Bi2 Hf1 Sr1 (R$\bar{3}$m, No. 166) by r2SCAN+rVV10 => ΔH$_f$ -0.7 eV per atom
I1 O6 Sr1 Tm1 (P$\bar{3}$1c, No. 163) by r²SCAN => ΔH$_f$ -2.1 eV per atom
Fe3 Nb2 V1 (P6$_3$/mmc, No. 194) by r²SCAN => ΔH$_f$ -0.1 eV per atom
As1 In8 (I4/mmm, No. 139) by r²SCAN => ΔH$_f$ 0.0 eV per atom
Sr(AsF6)2 (I-42d) by r²SCAN => ΔH$_f$ -2.7 eV per atom
Cr1 Si1 Zr1 (I4/mmm, No. 139) by r²SCAN => ΔH$_f$ -0.6 eV per atom
CaAu3Si2 (C2/m) by r²SCAN => ΔH$_f$ -0.4 eV per atom
As4 Hf1 Sc1 Sr2 (P2/m, No. 10) by r2SCAN+rVV10 => ΔH$_f$ -1.3 eV per atom
Co1 Rb1 Se3 Zr1 (P2$_1$/m, No. 11) by r2SCAN+rVV10 => ΔH$_f$ -1.3 eV per atom
Cl9 Cu1 Pb2 Rb3 (P$\bar{3}$m1, No. 164) by r2SCAN+rVV10 => ΔH$_f$ -1.6 eV per atom
Er1 Ga4 Ti2 (I4/mmm, No. 139) by r²SCAN => ΔH$_f$ -0.6 eV per atom
K3 N3 Os1 (Cmcm, No. 63) by r²SCAN => ΔH$_f$ -0.3 eV per atom
Au2 Ba1 Zn3 (C2/m, No. 12) by r²SCAN => ΔH$_f$ -0.4 eV per atom
As4 Cu1 Mg1 Sn2 (I$\bar{4}$, No. 82) by r2SCAN+rVV10 => ΔH$_f$ -0.2 eV per atom
B4 Ga1 Ti3 (Pmmm, No. 47) by r²SCAN => ΔH$_f$ -0.9 eV per atom
Y1 Zn4 (Cmcm, No. 63) by r²SCAN => ΔH$_f$ -0.4 eV per atom
Ir2 Mg5 Rh1 (Pbam, No. 55) by r²SCAN => ΔH$_f$ -0.3 eV per atom
Hg3 Y1 (P6$_3$/mmc, No. 194) by r²SCAN => ΔH$_f$ -0.4 eV per atom
Au3 Ca2 Ge2 (C2/m, No. 12) by r²SCAN => ΔH$_f$ -0.6 eV per atom
hexagonal CsMnF3 (P63/mmc) by r2SCAN+U => ΔH$_f$ -3.0 eV per atom
Y3Mg3RhCu2 (P-62m) by r²SCAN => ΔH$_f$ -0.3 eV per atom
Ba2 In1 Rh4 Sn3 (P$\bar{4}$m2, No. 115) by r²SCAN => ΔH$_f$ -0.6 eV per atom
Pd3 S4 Sr1 (Pm$\bar{3}$n, No. 223) by r²SCAN => ΔH$_f$ -0.9 eV per atom
O12 Pu3 Rb4 Sr1 (Im$\bar{3}$m, No. 229) by r2SCAN+U => ΔH$_f$ -2.6 eV per atom